Relaxed structures from a DFT study of interstitial C in Mg3CdTe4 (P-43m)

They can include metastable forms and reference structures, such as a clean host or a free molecule. Learned potentials proposed many of the starting structures, and made any amorphous part.

A periodic cell (CCd6Mg18Te24, charge -1, net moment 1 μB), relaxed in HSE06:
49
Lattice="6.4584 -6.4584 6.4584 6.4584 -6.4584 -6.4584 6.4584 12.9167 0" pbc="T T T"
Te 8.08 -4.836 -4.834
Te 11.158 -1.512 -4.841
Te 8.078 1.665 -4.814
Te 11.384 4.818 -4.798
Mg 9.744 -6.435 -3.269
Mg 6.482 -3.188 -3.266
Mg 9.745 6.46 -3.263
Mg 9.664 0.097 -3.159
Mg 12.981 3.165 -3.205
Te 11.362 -4.73 -1.755
Te 8.194 -8.099 -1.68
Te 4.871 -4.797 -1.658
Te 4.787 1.702 -1.655
Te 8.075 4.928 -1.686
Te 8.087 -1.613 -1.623
Te 11.212 1.778 -1.558
Te 1.717 -1.613 -1.538
Te 14.453 -1.531 -1.371
Mg 9.84 -9.736 -0.103
Cd 6.639 -6.353 -0.102
Cd 12.917 -6.376 -0.056
Cd 6.296 -0.043 -0.087
Cd 6.365 6.519 -0.067
Mg 9.788 -3.174 -0.042
Mg 3.182 3.266 0.033
Mg 16.139 -3.148 0.065
Cd 12.866 0.235 0.114
Mg 9.677 9.57 0.063
Mg 9.669 3.462 0.155
Te 8.174 1.382 1.532
Te 11.317 -8.048 1.587
Te 8.195 -4.75 1.614
Te 4.828 -1.701 1.638
Te 11.584 4.928 1.581
Te 11.305 -1.571 1.661
Te 14.663 1.738 1.666
C 8.176 3.537 1.742
Te 8.094 7.923 1.668
Mg 9.021 5.359 2.551
Mg 6.561 3.468 3.148
Mg 9.693 -6.471 3.214
Mg 12.942 -3.172 3.227
Mg 6.422 -3.333 3.28
Mg 9.74 -0.028 3.342
Mg 13.029 3.313 3.255
Te 11.18 7.944 4.669
Te 8.049 -1.647 4.825
Te 11.25 1.777 4.787
Cd 6.388 -6.371 6.374

A periodic cell (CCd6Mg18Te24, charge -2), relaxed in HSE06 with forces of up to 0.24 eV/Å left:
49
Lattice="6.4584 -6.4584 6.4584 6.4584 -6.4584 -6.4584 6.4584 12.9167 0" pbc="T T T"
Te 8.188 -4.807 -4.877
Te 11.308 4.894 -4.933
Mg 9.781 -0.009 -3.377
Mg 6.658 3.247 -3.293
Mg 12.962 3.373 -3.298
Mg 9.797 -6.413 -3.226
Mg 6.501 -3.285 -3.235
Mg 9.765 6.485 -3.228
Te 11.486 -4.723 -1.772
Te 11.343 1.647 -1.806
Te 8.119 -7.983 -1.658
Te 8.205 -1.658 -1.737
Te 4.941 1.65 -1.72
Te 11.366 -11.059 -1.583
Te 4.934 -4.897 -1.566
Te 8.279 4.779 -1.609
Te 14.237 -1.427 -1.247
Mg 16.315 -3.046 -0.385
Mg 3.252 -3.169 -0.163
Mg 9.764 -3.302 -0.066
Cd 6.56 -0.032 -0.081
Cd 6.586 6.442 -0.065
Mg 9.715 -9.511 0.014
Cd 12.971 -6.371 -0.02
Mg 3.364 3.237 -0.05
Mg 10.137 3.335 0.065
Cd 12.643 0.292 0.301
Cd 12.495 5.934 0.293
C 11.643 4.198 1.251
Te 8.029 -4.895 1.47
Te 14.746 -4.742 1.472
Te 4.854 -1.61 1.538
Te 8.255 1.563 1.475
Te 8.09 8.262 1.544
Te 14.693 1.695 1.644
Te 4.997 4.784 1.59
Te 11.369 -8.003 1.678
Te 11.228 -1.69 1.734
Mg 12.812 3.41 2.807
Te 10.083 4.587 2.783
Mg 6.552 -3.203 3.1
Mg 6.962 3.423 3.098
Mg 9.666 -6.352 3.171
Mg 9.7 0.031 3.285
Mg 9.266 6.937 3.693
Te 11.479 1.61 4.714
Te 14.51 4.863 4.671
Te 8.118 -1.648 4.839
Cd 6.514 -6.409 6.375

A periodic cell (CCd6Mg18Te24, charge +2, net moment 2 μB), relaxed in HSE06:
49
Lattice="6.4584 -6.4584 6.4584 6.4584 -6.4584 -6.4584 6.4584 12.9167 0" pbc="T T T"
Te 8.118 1.618 -4.808
Te 11.199 4.829 -4.757
Te 8.334 -4.603 -4.612
Mg 9.892 0.081 -3.399
Mg 5.679 -3.218 -3.234
C 7.836 -3.208 -3.22
Mg 12.853 3.215 -3.215
Mg 9.522 6.436 -3.229
Mg 9.817 -6.54 -3.051
Te 8.377 -1.828 -1.825
Te 4.799 1.586 -1.712
Te 14.45 4.87 -1.674
Te 11.208 -11.17 -1.644
Te 11.436 -4.858 -1.635
Te 14.585 -1.638 -1.631
Te 11.28 1.613 -1.598
Te 8.056 4.767 -1.62
Te 11.033 7.997 -1.501
Mg 3.409 3.368 -0.105
Cd 6.5 6.491 -0.052
Cd 13.029 -6.492 0.022
Mg 16.135 -3.243 -0.004
Cd 12.938 -0.032 -0.016
Mg 9.7 3.239 -0.009
Mg 15.969 3.254 -0.034
Cd 12.858 6.438 0.018
Mg 9.869 -3.416 0.087
Cd 6.265 0.132 0.129
Mg 9.525 9.697 0.08
Te 11.07 -7.94 1.494
Te 8.003 -4.775 1.58
Te 4.776 -1.662 1.626
Te 11.307 -1.657 1.626
Te 8.157 1.545 1.575
Te 14.481 1.657 1.642
Te 4.97 4.8 1.611
Te 11.243 4.834 1.658
Te 8.019 8.087 1.689
Mg 9.522 -6.394 3.199
Mg 6.459 -3.198 3.23
Mg 12.933 -3.247 3.21
Mg 9.737 -0.036 3.235
Mg 6.584 3.196 3.202
Mg 12.87 3.25 3.246
Mg 9.663 6.481 3.23
Te 8.119 -1.656 4.811
Te 11.272 1.635 4.828
Te 8.037 -8.029 4.87
Cd 12.557 6.296 6.273

A periodic cell (CCd6Mg18Te24, charge +4), relaxed in DD-RSH-CAM:
49
Lattice="6.4584 -6.4584 6.4584 6.4584 -6.4584 -6.4584 6.4584 12.9167 0" pbc="T T T"
Te 11.251 4.806 -4.726
Te 8.434 -4.497 -4.557
Te 10.941 -1.945 -4.559
C 9.686 -3.219 -3.295
Mg 9.684 -6.739 -3.238
Mg 6.15 -3.306 -3.237
Mg 9.688 0.3 -3.241
Mg 12.916 3.231 -3.197
Mg 9.615 6.435 -3.215
Te 10.965 -4.467 -2.037
Te 8.403 -1.971 -2.037
Te 4.867 1.558 -1.748
Te 11.297 -11.213 -1.597
Te 14.636 -1.553 -1.595
Te 11.315 1.671 -1.595
Te 8.085 4.749 -1.606
Te 14.524 4.787 -1.599
Te 11.203 8.008 -1.588
Te 8.127 11.231 -1.609
Mg 3.237 3.23 -0.346
Cd 6.854 6.84 -0.331
Mg 16.16 -3.174 0.024
Cd 12.94 0.02 0
Mg 16.04 3.149 0.013
Mg 9.794 3.307 0.013
Cd 12.899 6.427 0.004
Mg 9.672 9.633 0.023
Mg 9.683 -3.221 0.214
Cd 13.254 -6.862 0.391
Cd 6.129 0.387 0.397
Te 11.15 -8.113 1.61
Te 8.075 -4.863 1.64
Te 14.489 -4.726 1.591
Te 4.875 -1.732 1.604
Te 11.302 -1.592 1.642
Te 8.224 1.657 1.613
Te 14.518 1.61 1.688
Te 11.313 4.846 1.692
Te 8.123 8.113 1.734
Mg 9.602 -6.487 3.229
Mg 6.488 -3.296 3.225
Mg 12.884 -3.167 3.223
Mg 9.775 0.033 3.232
Mg 12.913 3.223 3.226
Mg 6.762 3.314 3.214
Mg 9.763 6.489 3.244
Te 8.061 -1.567 4.705
Te 11.25 1.676 4.863
Cd 12.53 6.065 6.123

A periodic cell (CCd6Mg18Te24, charge +3, net moment 1 μB), relaxed in DD-RSH-CAM:
49
Lattice="6.4584 -6.4584 6.4584 6.4584 -6.4584 -6.4584 6.4584 12.9167 0" pbc="T T T"
Te 8.256 1.61 -4.865
Te 11.34 -1.579 -4.804
Te 11.327 4.835 -4.785
Te 8.078 -4.856 -4.741
Mg 6.82 3.279 -3.259
Mg 9.633 -6.508 -3.167
Mg 6.454 -3.278 -3.161
Mg 12.9 -3.148 -3.186
Mg 9.771 -0.011 -3.192
Mg 12.927 3.222 -3.235
Mg 9.775 6.475 -3.227
Te 4.58 2.012 -1.964
Te 11.301 -4.833 -1.687
Te 8.103 -1.606 -1.673
Te 4.827 -4.822 -1.604
Te 14.582 -1.663 -1.598
Te 1.687 -1.617 -1.579
Te 17.743 1.611 -1.58
Te 11.261 1.659 -1.602
Te 14.552 4.76 -1.614
Te 8.179 4.901 -1.603
Cd 13.344 0.424 -0.298
Mg 9.577 -3.348 -0.12
Cd 12.857 6.363 -0.056
Mg 9.717 -9.675 0.003
Mg 16.265 -3.159 0.002
Cd 0.019 -0.015 0.016
Mg 9.749 3.314 0.01
Cd 6.54 6.506 0.029
Mg 9.677 9.635 0.008
Mg 3.231 3.227 0.284
Cd 12.576 -6.093 0.396
Cd 6.817 -0.382 0.427
Te 8.04 -4.891 1.543
Te 8.05 1.776 1.603
Te 11.305 -8.137 1.691
Te 4.764 -1.667 1.689
Te 14.63 1.71 1.739
Te 11.291 4.82 1.69
Te 8.13 8.09 1.699
Te 11.024 -1.877 1.928
Mg 9.557 -6.54 3.131
Mg 6.357 -3.41 3.137
Mg 9.722 0.367 3.228
Mg 12.962 3.316 3.268
Mg 9.72 6.453 3.253
C 10.068 -2.841 3.54
Te 8.45 -1.894 4.498
Te 11.384 1.7 4.868

A periodic cell (CCd6Mg18Te24, charge +2), relaxed in DD-RSH-CAM with forces of up to 0.17 eV/Å left:
49
Lattice="6.4584 -6.4584 6.4584 6.4584 -6.4584 -6.4584 6.4584 12.9167 0" pbc="T T T"
Te 8.171 1.61 -4.775
Te 11.237 4.872 -4.779
Te 8.228 -4.555 -4.575
Mg 9.95 0.06 -3.377
Mg 5.238 -3.21 -3.262
C 7.346 -3.22 -3.257
Mg 6.454 3.171 -3.24
Mg 12.83 3.227 -3.222
Mg 9.513 6.369 -3.217
Mg 9.897 -6.497 -3.084
Te 8.264 -1.928 -1.923
Te 8.004 -7.987 -1.763
Te 4.81 1.534 -1.693
Te 11.257 -11.179 -1.603
Te 11.507 -4.85 -1.646
Te 14.619 -1.67 -1.644
Te 11.305 1.6 -1.572
Te 8.043 4.708 -1.602
Te 1.549 -1.49 -1.522
Te 10.932 7.952 -1.426
Cd 6.449 -0.154 -0.153
Mg 3.487 3.334 -0.078
Mg 15.954 3.283 -0.121
Cd 13.091 -6.508 0.044
Mg 16.188 -3.233 0.003
Cd 13.017 -0.023 -0.002
Mg 9.702 3.197 0.032
Cd 6.53 6.496 -0.049
Cd 12.896 6.451 0.007
Cd 12.792 -12.771 0.123
Mg 9.936 -3.41 0.054
Mg 9.47 9.728 0.131
Te 10.961 -7.832 1.419
Te 7.993 -4.681 1.538
Te 8.128 1.437 1.502
Te 11.336 -1.654 1.615
Te 4.793 -1.629 1.583
Te 5.006 4.781 1.635
Te 14.546 1.705 1.673
Te 11.284 4.82 1.651
Te 8.027 8.066 1.751
Mg 6.66 3.15 3.15
Mg 9.449 -6.325 3.207
Mg 6.422 -3.163 3.238
Mg 9.731 -0.045 3.221
Mg 12.896 3.283 3.298
Mg 9.735 6.463 3.262
Te 8.163 -1.706 4.84
Te 11.283 1.618 4.821

A periodic cell (CCd6Mg18Te24, charge +1, net moment 1 μB), relaxed in DD-RSH-CAM:
49
Lattice="6.4584 -6.4584 6.4584 6.4584 -6.4584 -6.4584 6.4584 12.9167 0" pbc="T T T"
Cd 6.435 -6.209 -6.245
Te 8.182 1.613 -4.809
Te 11.243 4.908 -4.809
Te 8.342 -4.568 -4.598
C 7.416 -3.217 -3.251
Mg 9.885 0.015 -3.346
Mg 5.364 -3.21 -3.247
Mg 6.463 3.143 -3.248
Mg 12.806 3.254 -3.223
Mg 9.5 6.377 -3.236
Mg 9.843 -6.475 -3.139
Te 8.385 -1.909 -1.896
Te 14.588 -1.671 -1.661
Te 4.851 1.508 -1.683
Te 14.446 4.926 -1.748
Te 11.259 -11.189 -1.572
Te 11.48 -4.883 -1.622
Te 11.286 1.611 -1.592
Te 8.047 4.705 -1.615
Te 1.526 -1.472 -1.5
Te 10.881 7.969 -1.444
Cd 6.546 -0.243 -0.22
Mg 3.446 3.276 -0.063
Mg 15.936 3.279 -0.111
Mg 9.865 -3.388 0.031
Mg 16.188 -3.214 -0.015
Cd 12.966 -0.035 -0.011
Mg 9.693 3.192 0.039
Cd 6.541 6.492 -0.041
Cd 12.864 6.494 -0.018
Cd 13.067 -6.538 0.054
Mg 9.475 9.755 0.134
Te 10.938 -7.866 1.437
Te 8.11 1.44 1.509
Te 7.987 -4.712 1.576
Te 11.327 -1.68 1.628
Te 4.821 -1.623 1.574
Te 4.996 4.795 1.606
Te 14.5 1.694 1.66
Te 11.267 4.838 1.65
Te 8.023 8.092 1.758
Mg 9.473 -6.342 3.23
Mg 6.411 -3.166 3.247
Mg 9.731 -0.039 3.214
Mg 6.596 3.132 3.151
Mg 12.894 3.31 3.298
Mg 9.721 6.479 3.275
Te 8.172 -1.703 4.828
Te 11.293 1.625 4.817

A periodic cell (CCd6Mg18Te24, net moment 2 μB), relaxed in DD-RSH-CAM:
49
Lattice="6.4584 -6.4584 6.4584 6.4584 -6.4584 -6.4584 6.4584 12.9167 0" pbc="T T T"
Te 8.225 -5.61 -4.974
C 8.05 -3.6 -4.788
Te 11.316 -1.479 -4.785
Te 7.99 1.651 -4.765
Te 11.208 4.709 -4.804
Mg 6.602 -2.98 -3.374
Mg 12.9 -3.151 -3.248
Mg 9.668 0.078 -3.188
Mg 12.959 3.202 -3.249
Mg 6.365 3.251 -3.151
Mg 9.733 6.468 -3.221
Mg 9.904 -6.703 -3.033
Te 4.973 -4.757 -1.795
Te 11.227 -4.721 -1.661
Te 11.279 -11.266 -1.616
Te 14.561 -1.614 -1.642
Te 8.066 -1.483 -1.554
Te 11.294 1.689 -1.613
Te 14.562 4.737 -1.569
Te 8.093 4.856 -1.65
Te 4.658 1.795 -1.484
Cd 6.474 -6.409 -0.053
Mg 3.333 -3.266 -0.088
Cd 12.828 -6.389 -0.008
Mg 16.043 -3.287 0.014
Mg 9.624 -3.155 0.01
Cd 12.885 -0.02 -0.018
Cd 6.375 0.134 0.037
Mg 9.683 3.289 -0.001
Cd 6.482 6.531 -0.042
Mg 16.146 3.194 0.095
Mg 3.036 3.498 0.207
Te 11.192 -7.988 1.644
Te 8.11 -4.822 1.63
Te 4.915 -1.728 1.622
Te 14.544 1.564 1.64
Te 8.082 1.722 1.642
Te 11.293 4.883 1.61
Te 8.161 8.133 1.585
Te 11.248 -1.615 1.652
Mg 12.886 3.19 3.142
Mg 9.656 0.05 3.206
Mg 9.688 6.486 3.219
Mg 9.671 -6.375 3.311
Mg 6.525 -3.264 3.255
Te 14.576 4.707 4.722
Te 8.026 -1.523 4.799
Te 11.246 1.675 4.806
Cd 12.694 6.145 6.232

A periodic cell (CCd6Mg18Te24, charge -1, net moment 1 μB), relaxed in DD-RSH-CAM:
49
Lattice="6.4584 -6.4584 6.4584 6.4584 -6.4584 -6.4584 6.4584 12.9167 0" pbc="T T T"
Te 8.084 -4.832 -4.83
Te 11.155 -1.516 -4.838
Te 8.083 1.669 -4.809
Te 11.379 4.814 -4.793
Mg 9.745 -6.435 -3.269
Mg 6.482 -3.188 -3.266
Mg 9.745 6.461 -3.263
Mg 9.664 0.097 -3.159
Mg 12.981 3.163 -3.205
Te 11.357 -4.724 -1.758
Te 8.197 -8.102 -1.686
Te 4.866 -4.793 -1.663
Te 4.785 1.706 -1.657
Te 8.079 4.923 -1.691
Te 8.091 -1.616 -1.628
Te 11.207 1.781 -1.563
Te 1.722 -1.618 -1.544
Te 14.457 -1.54 -1.376
Mg 9.837 -9.734 -0.102
Cd 6.636 -6.354 -0.103
Cd 12.917 -6.376 -0.057
Cd 6.303 -0.039 -0.083
Cd 6.365 6.517 -0.069
Mg 9.786 -3.173 -0.04
Mg 3.182 3.266 0.033
Mg 16.14 -3.15 0.066
Cd 12.866 0.232 0.113
Mg 9.677 9.57 0.065
Mg 9.665 3.461 0.154
Te 8.177 1.392 1.541
Te 11.313 -8.052 1.591
Te 8.198 -4.748 1.618
Te 4.824 -1.703 1.64
Te 11.579 4.919 1.585
Te 11.302 -1.577 1.665
Te 14.666 1.739 1.67
C 8.172 3.544 1.739
Te 8.097 7.924 1.671
Mg 9.023 5.361 2.553
Mg 6.561 3.468 3.146
Mg 9.694 -6.469 3.215
Mg 12.942 -3.173 3.228
Mg 6.423 -3.329 3.277
Mg 9.737 -0.026 3.338
Mg 13.029 3.31 3.256
Te 11.182 7.956 4.67
Te 8.055 -1.65 4.822
Te 11.244 1.777 4.782
Cd 6.389 -6.375 6.374

A periodic cell (CCd6Mg18Te24, charge -2), relaxed in DD-RSH-CAM with forces of up to 0.23 eV/Å left:
49
Lattice="6.4584 -6.4584 6.4584 6.4584 -6.4584 -6.4584 6.4584 12.9167 0" pbc="T T T"
Te 8.19 -4.804 -4.873
Te 11.305 4.892 -4.929
Mg 9.783 -0.007 -3.376
Mg 6.658 3.247 -3.294
Mg 12.959 3.374 -3.299
Mg 9.796 -6.412 -3.224
Mg 6.502 -3.284 -3.234
Mg 9.762 6.486 -3.231
Te 11.482 -4.719 -1.775
Te 11.34 1.652 -1.808
Te 8.121 -7.987 -1.661
Te 8.209 -1.66 -1.741
Te 4.936 1.655 -1.724
Te 11.359 -11.055 -1.588
Te 4.928 -4.893 -1.573
Te 8.283 4.776 -1.615
Te 14.238 -1.428 -1.248
Mg 16.314 -3.044 -0.384
Mg 3.251 -3.169 -0.161
Mg 9.763 -3.302 -0.067
Cd 6.558 -0.032 -0.081
Cd 6.589 6.442 -0.062
Mg 9.715 -9.51 0.016
Cd 12.971 -6.372 -0.02
Mg 3.363 3.237 -0.048
Mg 10.135 3.333 0.065
Cd 12.641 0.292 0.303
Cd 12.496 5.936 0.295
C 11.647 4.187 1.247
Te 8.034 -4.891 1.477
Te 14.749 -4.74 1.476
Te 4.849 -1.613 1.544
Te 8.257 1.563 1.481
Te 14.696 1.701 1.647
Te 4.993 4.781 1.593
Te 8.094 8.268 1.551
Te 11.366 -8.008 1.683
Te 11.225 -1.697 1.737
Mg 12.811 3.408 2.809
Te 10.091 4.593 2.774
Mg 6.55 -3.202 3.102
Mg 6.965 3.426 3.098
Mg 9.668 -6.354 3.172
Mg 9.701 0.027 3.283
Mg 9.271 6.931 3.688
Te 8.057 -8.058 4.666
Te 11.472 1.609 4.713
Te 8.122 -1.652 4.835
Cd 6.512 -6.409 6.371

A periodic cell (CCd6Mg18Te24, charge +2, net moment 2 μB), relaxed in DD-RSH-CAM with forces of up to 0.18 eV/Å left:
49
Lattice="6.4584 -6.4584 6.4584 6.4584 -6.4584 -6.4584 6.4584 12.9167 0" pbc="T T T"
Te 8.128 1.629 -4.813
Te 11.205 4.845 -4.758
Te 8.332 -4.602 -4.618
Mg 9.887 0.078 -3.404
Mg 5.645 -3.215 -3.232
C 7.789 -3.214 -3.222
Mg 12.839 3.217 -3.214
Mg 9.519 6.431 -3.233
Mg 9.816 -6.544 -3.066
Te 8.378 -1.835 -1.834
Te 4.808 1.576 -1.715
Te 14.452 4.867 -1.688
Te 11.214 -11.168 -1.629
Te 11.428 -4.86 -1.641
Te 14.582 -1.65 -1.647
Te 11.269 1.61 -1.6
Te 8.057 4.758 -1.623
Te 11.019 7.997 -1.499
Cd 19.085 -0.08 -0.107
Mg 3.417 3.355 -0.113
Cd 13.036 -6.493 0.019
Mg 16.146 -3.226 -0.007
Cd 12.942 -0.037 -0.021
Mg 9.699 3.236 -0.001
Mg 15.962 3.255 -0.036
Cd 12.86 6.437 0.017
Cd 6.507 6.493 -0.045
Mg 9.865 -3.419 0.088
Cd 6.326 0.065 0.06
Mg 9.519 9.703 0.087
Te 11.058 -7.936 1.494
Te 7.999 -4.766 1.589
Te 4.781 -1.656 1.613
Te 11.301 -1.662 1.626
Te 8.153 1.531 1.565
Te 4.961 4.79 1.612
Te 14.478 1.667 1.652
Te 11.242 4.831 1.667
Te 8.025 8.093 1.708
Mg 9.517 -6.389 3.204
Mg 12.931 -3.251 3.206
Mg 6.444 -3.191 3.233
Mg 9.736 -0.031 3.234
Mg 6.579 3.179 3.189
Mg 9.674 6.482 3.243
Mg 12.868 3.259 3.265
Te 8.128 -1.667 4.805
Te 11.268 1.635 4.833
Te 8.035 -8.014 4.885

A periodic cell (CCd6Mg18Te24, net moment 2 μB), relaxed in HSE06:
49
Lattice="6.4584 -6.4584 6.4584 6.4584 -6.4584 -6.4584 6.4584 12.9167 0" pbc="T T T"
Cd 6.452 -6.41 -6.38
Te 11.271 -1.59 -4.857
Te 8.098 1.618 -4.793
Te 11.242 4.843 -4.819
Te 7.951 -4.679 -4.729
C 4.866 -1.663 -3.603
Mg 9.629 -6.4 -3.291
Mg 12.857 3.213 -3.273
Mg 9.69 -0.042 -3.193
Mg 6.449 3.214 -3.192
Mg 9.718 6.465 -3.166
Mg 6.31 -3.085 -2.972
Te 11.264 -4.735 -1.746
Te 14.471 4.85 -1.733
Te 14.55 -1.636 -1.61
Te 11.282 1.619 -1.628
Te 8.101 4.809 -1.628
Te 8.175 -1.645 -1.502
Te 4.859 1.674 -1.518
Te 11.296 8.01 -1.482
Te 8.046 11.253 -1.498
Cd 13.151 -6.226 -0.307
Mg 15.927 3.027 -0.258
Mg 16.14 -3.23 0.021
Cd 6.515 0.011 0.047
Cd 12.923 0.006 0.019
Mg 9.704 3.223 0
Cd 6.485 6.468 -0.018
Cd 6.548 -6.488 0.122
Mg 9.714 -3.313 0.093
Mg 3.187 3.23 0.055
Mg 9.695 9.657 0.067
Te 11.164 -7.953 0.843
Te 11.323 -1.656 1.643
Te 11.31 4.773 1.649
Te 4.827 -1.609 1.658
Te 14.559 1.637 1.684
Te 8.13 1.667 1.676
Te 8.088 8.057 1.676
Te 8.231 -4.96 1.785
Mg 6.485 -3.266 3.172
Mg 9.753 0.011 3.2
Mg 6.468 3.313 3.175
Mg 9.696 6.392 3.212
Mg 12.928 3.242 3.291
Mg 9.874 -6.653 3.48
Te 8.167 -1.667 4.731
Te 11.312 8.028 4.756
Te 11.283 1.638 4.851

A periodic cell (CCd6Mg18Te24, net moment 2 μB), relaxed in DD-RSH-CAM:
49
Lattice="6.4584 -6.4584 6.4584 6.4584 -6.4584 -6.4584 6.4584 12.9167 0" pbc="T T T"
Cd 6.452 -6.41 -6.386
Te 11.267 -1.595 -4.853
Te 8.102 1.623 -4.79
Te 11.24 4.839 -4.818
Te 7.957 -4.676 -4.727
C 4.872 -1.663 -3.579
Mg 9.63 -6.399 -3.289
Mg 12.857 3.213 -3.274
Mg 9.691 -0.04 -3.195
Mg 6.451 3.213 -3.192
Mg 9.716 6.464 -3.17
Mg 6.318 -3.09 -2.968
Te 11.261 -4.733 -1.747
Te 14.475 4.844 -1.738
Te 14.553 -1.642 -1.615
Te 11.278 1.623 -1.632
Te 8.106 4.805 -1.631
Te 8.18 -1.646 -1.506
Te 4.854 1.677 -1.525
Te 11.289 8.014 -1.489
Te 8.053 11.249 -1.508
Cd 13.143 -6.234 -0.298
Mg 15.934 3.035 -0.252
Mg 16.14 -3.23 0.02
Cd 6.512 0.011 0.047
Cd 12.923 0.004 0.019
Mg 9.704 3.223 0
Cd 6.484 6.467 -0.018
Cd 6.548 -6.489 0.117
Mg 9.715 -3.312 0.091
Mg 3.186 3.232 0.052
Mg 9.694 9.658 0.067
Te 11.157 -7.957 0.865
Te 11.319 -1.661 1.649
Te 4.822 -1.613 1.662
Te 14.563 1.642 1.686
Te 8.133 1.671 1.679
Te 11.307 4.77 1.65
Te 8.091 8.06 1.679
Te 8.23 -4.951 1.784
Mg 6.485 -3.265 3.175
Mg 9.752 0.011 3.2
Mg 6.466 3.31 3.175
Mg 9.695 6.391 3.21
Mg 12.928 3.241 3.288
Mg 9.87 -6.646 3.474
Te 8.169 -1.669 4.728
Te 11.279 1.642 4.846
Te 11.305 8.032 4.751

A periodic cell (CCd6Mg18Te24, charge -1, atomic moments summing to 0.5 μB), relaxed in r2SCAN+rVV10:
49
Lattice="6.4584 -6.4584 6.4584 6.4584 -6.4584 -6.4584 6.4584 12.9167 0" pbc="T T T"
Te 8.102 -4.851 -4.809
Te 8.102 1.525 -4.776
Te 11.288 4.82 -4.797
Mg 6.465 -3.218 -3.267
Mg 9.656 6.445 -3.257
Mg 9.787 -0.032 -3.173
Mg 12.896 3.249 -3.169
Mg 9.778 -6.37 -3.14
Te 11.422 -4.662 -1.768
Te 7.976 4.859 -1.754
Te 8.102 -1.678 -1.656
Te 11.216 8.143 -1.674
Te 8.144 -8.08 -1.647
Te 1.65 -1.631 -1.602
Te 4.762 1.607 -1.65
Te 11.191 1.764 -1.548
Te 14.435 -1.562 -1.338
Cd 6.489 -6.364 -0.16
Cd 12.813 -6.371 -0.085
Mg 9.742 -3.301 -0.072
Cd 6.332 -0.141 -0.068
Cd 6.383 6.519 -0.079
Mg 9.722 -9.708 -0.02
Cd 19.339 0.03 -0.026
Mg 16.073 -3.23 0.098
Cd 12.743 0.113 0.136
Mg 3.284 3.237 0.083
Mg 9.453 3.315 0.089
Mg 9.64 9.671 0.063
Te 11.278 -8.084 1.613
Te 8.082 -4.817 1.598
Te 8.021 1.378 1.555
Te 7.991 8.121 1.64
Te 4.77 -1.692 1.701
Te 11.196 -1.681 1.684
Te 14.555 1.682 1.662
C 9.374 4.717 1.708
Te 4.971 4.806 1.685
Te 11.538 4.933 1.717
Mg 7.553 3.912 2.559
Mg 9.644 -6.482 3.188
Mg 12.885 -3.294 3.179
Mg 9.477 6.295 3.213
Mg 6.449 -3.276 3.258
Mg 9.583 -0.082 3.266
Mg 12.938 3.166 3.336
Te 11.134 1.675 4.796
Te 11.201 8.02 4.757
Te 8.046 -1.702 4.919
